First-principles data

MACE-MPA-0 (machine-learned potential) gives rhombohedral Mg2Cu3P (magnesium copper phosphide) (space group R-3m) an elastic constant C44 of 36.04 GPa, a Hill-averaged Poisson ratio of 0.294, an isotropic aggregate VP of 5.296 km/s, a polycrystalline shear wave velocity of 2.858 km/s and a Debye characteristic temperature from elastic data of 389.1 K.
SevenNet-0 (machine-learned potential) gives tetragonal SrCuAsF (space group P4/nmm) an elastic constant C44 of 23.85 GPa, a Hill-averaged Poisson ratio of 0.329, an isotropic aggregate VP of 3.945 km/s, a polycrystalline shear wave velocity of 1.990 km/s and a Debye characteristic temperature from elastic data of 250.7 K.
GFN1-xTB (tight binding) predicts that tetragonal ordered GaP0.25As0.5Sb0.25 (space group P-42m) has an elastic constant C44 of 30.89 GPa, a Hill-averaged Poisson ratio of 0.309, an empirical Vickers hardness estimate of 3.968 GPa, an isotropic aggregate VP of 4.420 km/s, a polycrystalline shear wave velocity of 2.325 km/s and a Debye characteristic temperature from elastic data of 265.3 K.
PET-MAD-S 1.6 (machine-learned potential) gives trigonal CsTlZrF6 (cesium thallium zirconium fluoride) (space group P312) an elastic constant C44 of 8.13 GPa, a Hill-averaged Poisson ratio of 0.328, an isotropic aggregate VP of 2.370 km/s, a polycrystalline shear wave velocity of 1.199 km/s and a Debye characteristic temperature from elastic data of 139.7 K.
HSE12 gives cubic FeRuRhGe (iron ruthenium rhodium germanide) (space group F-43m) an elastic constant C44 of 115.3 GPa, a maximum atom-resolved spin moment of 3.682 Bohr magnetons, a Hill-averaged Poisson ratio of 0.333, an isotropic aggregate VP of 5.948 km/s, a polycrystalline shear wave velocity of 2.979 km/s and a Debye characteristic temperature from elastic data of 419.9 K.
PET-OMat-S (machine-learned potential) predicts that tetragonal intermetallic YTiHfIr2 (space group I-4m2) has an elastic constant C44 of 23.64 GPa, a Hill-averaged Poisson ratio of 0.394, an isotropic aggregate VP of 4.011 km/s, a polycrystalline shear wave velocity of 1.675 km/s and a Debye characteristic temperature from elastic data of 205.5 K.
PET-OMat-S (machine-learned potential) gives tetragonal intermetallic ZnSm2Y (space group P4mm) an elastic constant C44 of 31.31 GPa, a Hill-averaged Poisson ratio of 0.257, an isotropic aggregate VP of 3.290 km/s, a polycrystalline shear wave velocity of 1.882 km/s and a Debye characteristic temperature from elastic data of 203.6 K.
SevenNet-0 (machine-learned potential) predicts that tetragonal intermetallic YZnGa2 (space group P4/mmm) has an elastic constant C44 of 33.42 GPa, a Hill-averaged Poisson ratio of 0.317, an isotropic aggregate VP of 3.924 km/s, a polycrystalline shear wave velocity of 2.032 km/s and a Debye characteristic temperature from elastic data of 252.3 K.
PET-OMAD-S (machine-learned potential) gives tetragonal Si5CGe4 (space group I-4m2) an elastic constant C44 of 64.16 GPa, a Hill-averaged Poisson ratio of 0.258, an empirical Vickers hardness estimate of 8.007 GPa, an isotropic aggregate VP of 6.402 km/s, a polycrystalline shear wave velocity of 3.657 km/s and a Debye characteristic temperature from elastic data of 457.0 K.
MACE-MPA-0 (machine-learned potential) gives tetragonal intermetallic MnPt5 (space group P4/mmm) (remark: not the ground state) an elastic constant C44 of 80.03 GPa, a Hill-averaged Poisson ratio of 0.374, an isotropic aggregate VP of 4.144 km/s, a polycrystalline shear wave velocity of 1.860 km/s and a Debye characteristic temperature from elastic data of 250.9 K.
PET-MAD-S 1.6+D3(BJ) (machine-learned potential) gives rhombohedral ordered GaTe0.5Se0.25S0.25 (space group R3m) an elastic constant C44 of 10.96 GPa and a Hill-averaged Poisson ratio of 0.229.
CAM-B3LYP gives MgCdZn2Se4 (space group I-42m) an elastic constant C44 of 33.66 GPa, a Hill-averaged Poisson ratio of 0.310, an isotropic aggregate VP of 4.358 km/s, a polycrystalline shear wave velocity of 2.285 km/s and a Debye characteristic temperature from elastic data of 259.2 K.
SevenNet-0 (machine-learned potential) gives tetragonal TiMo2Sb (titanium molybdenum antimonide) (space group P4_2/mmc) an elastic constant C44 of 40.73 GPa, a Hill-averaged Poisson ratio of 0.371, an isotropic aggregate VP of 5.597 km/s, a polycrystalline shear wave velocity of 2.536 km/s and a Debye characteristic temperature from elastic data of 333.5 K.
DFT-PBEsol predicts that tetragonal KCd4Sb3 (potassium cadmium antimonide) (space group P4/mmm) has an elastic constant C44 of 1.52 GPa, a Hill-averaged Poisson ratio of 0.409, an isotropic aggregate VP of 2.315 km/s, a polycrystalline shear wave velocity of 0.910 km/s and a Debye characteristic temperature from elastic data of 99.13 K.
DFT-PBEsol gives rhombohedral InBiTe2 (indium bismuth telluride) (space group R3m) an elastic constant C44 of 21.20 GPa, a Hill-averaged Poisson ratio of 0.289, an isotropic aggregate VP of 2.676 km/s, a polycrystalline shear wave velocity of 1.458 km/s and a Debye characteristic temperature from elastic data of 150.8 K.
EAM (force field) predicts that hexagonal intermetallic Co4PtNi (space group P6/mmm) has an elastic constant C44 of 30.25 GPa, a Hill-averaged Poisson ratio of 0.365, an isotropic aggregate VP of 4.954 km/s, a polycrystalline shear wave velocity of 2.287 km/s and a Debye characteristic temperature from elastic data of 340.1 K.